Calculated properties

formula, symmetry, case, functional, remark, result
TiN (titanium nitride), Fm-3m, "ordered substitutional alloy with Cu occupying 1/8 of the Ti sites, neutral Ti7CuN8 cell of symmetry R3m, in tension along [100], other stresses relaxed", r²SCAN, "the cell distorts with no load, and only one orientation of that was followed", "transverse strain (along [011], at 1% tensile strain) -0.3 %; transverse strain (along [011], at 2.5% tensile strain) -0.6 %; transverse strain (along [011], at 5% tensile strain) -1.1 %; transverse strain (along [011], at 6.2% tensile strain) -1.4 %; transverse strain (along [011], at 7.5% tensile strain) -1.6 %; transverse strain (along [011], at 8.8% tensile strain) -1.8 %"
cubic NbN (niobium nitride), Fm-3m, "under a constant hydrostatic pressure of 8 GPa, in tension along [111], other stresses relaxed, stress and strain counted from the hydrostatic state", r²SCAN, "in r2SCAN the structure is unstable, or nearly so, even before it's strained", "transverse strain (perpendicular to the load and to [1-10], at 40% tensile strain) -9.0 %; transverse strain (perpendicular to the load and to [1-10], at 42.5% tensile strain) -9.1 %; transverse strain (perpendicular to the load and to [1-10], at 45% tensile strain) -9.3 %; transverse strain (perpendicular to the load and to [1-10], at 47.5% tensile strain) -9.4 %; transverse strain (perpendicular to the load and to [1-10], at 50% tensile strain) -9.6 %; transverse strain (perpendicular to the load and to [1-10], at 52.5% tensile strain) -9.8 %"
Cu, Fm-3m, "ordered substitutional alloy with Os occupying 1/16 of the Cu sites, neutral Cu15Os cell of symmetry Im-3m, in tension along [110], other stresses relaxed", r²SCAN, "run without spin, though a magnetic state lies lower at the highest stress", "transverse strain (along [001], at 10% tensile strain) -12.2 %"
InP, F-43m, "ordered alloy with Si on 1 of 8 P sites, neutral In8P7Si cell of symmetry F-43m, in tension along [111], other stresses relaxed", r²SCAN, -, "transverse strain (along [1-10], at 15% tensile strain) -2.6 %; transverse strain (along [1-10], at 17.5% tensile strain) -2.6 %; transverse strain (along [1-10], at 18.8% tensile strain) -2.6 %; transverse strain (along [1-10], at 20% tensile strain) -2.4 %"
hexagonal TiB2 (titanium boride), P6/mmm, "AlB2-type structure, in tension along [0001], other stresses relaxed", r²SCAN, -, "transverse strain (perpendicular to the load and to [2-1-10], at 1% tensile strain) -0.1 %; transverse strain (perpendicular to the load and to [2-1-10], at 2.5% tensile strain) -0.3 %; transverse strain (perpendicular to the load and to [2-1-10], at 5% tensile strain) -0.6 %; transverse strain (perpendicular to the load and to [2-1-10], at 7.5% tensile strain) -0.8 %; transverse strain (perpendicular to the load and to [2-1-10], at 10% tensile strain) -1.0 %; transverse strain (perpendicular to the load and to [2-1-10], at 12.5% tensile strain) -1.2 %"
tetragonal Ta-Al compound TaAl3, I4/mmm, "D022 structure, under a constant hydrostatic tension of 2 GPa, in tension along [001], other stresses relaxed, stress and strain counted from the hydrostatic state", r²SCAN, -, "transverse strain (along [100], at 1% tensile strain) -0.1 %; transverse strain (along [100], at 2.5% tensile strain) -0.3 %; transverse strain (along [100], at 5% tensile strain) -0.6 %; transverse strain (along [100], at 7.5% tensile strain) -0.8 %; transverse strain (along [100], at 10% tensile strain) -1.0 %; transverse strain (along [100], at 12.5% tensile strain) -1.1 %"
cubic AlAs (aluminum arsenide), F-43m, "in compression along [111], other stresses relaxed", r²SCAN, -, "transverse strain (perpendicular to the load and to [1-10], at 12% compressive strain) 2.9 %; transverse strain (perpendicular to the load and to [1-10], at 14% compressive strain) 3.4 %; transverse strain (perpendicular to the load and to [1-10], at 16% compressive strain) 4.0 %; transverse strain (perpendicular to the load and to [1-10], at 18% compressive strain) 4.6 %"
cubic Rh, Fm-3m, "in tension along [221], other stresses relaxed", r²SCAN, -, "transverse strain (along [1-10], at 1% tensile strain) -0.1 %; transverse strain (along [1-10], at 2.5% tensile strain) -0.3 %; transverse strain (along [1-10], at 5% tensile strain) -0.6 %; transverse strain (along [1-10], at 7.5% tensile strain) -0.9 %"
cubic Ni, Fm-3m, "in tension along [111], other stresses relaxed", GGA-PBEsol, past the first instability in PBEsol, "transverse strain (perpendicular to the load and to [1-10], at 15% tensile strain) -2.2 %; transverse strain (perpendicular to the load and to [1-10], at 17.5% tensile strain) -2.4 %; transverse strain (perpendicular to the load and to [1-10], at 20% tensile strain) -2.7 %; transverse strain (perpendicular to the load and to [1-10], at 22.5% tensile strain) -2.8 %; transverse strain (perpendicular to the load and to [1-10], at 25% tensile strain) -3.0 %; transverse strain (perpendicular to the load and to [1-10], at 27.5% tensile strain) -3.2 %"